First-principles data

Calculations on Na substituting for Mg (site 1 of 3) in wadsleyite (Mg2SiO4) (Imma) (1 in 8) with MACE-MPA-0 (machine-learned potential) yield a substitution energy of 3.27 eV.

Calculations on a Te atom occupying a S lattice site (Te$_{S}$) (site 2 of 2) in Zr$_{3}$HfS$_{6}$ (C2/m, no. 12) (site fraction 1/18) with HSE06 (remark: doubtful: the cells may differ in a second way, such as a distortion that only some of them made, so their differences needn't come from the stated change) yield a substitution energy of 1.39 eV.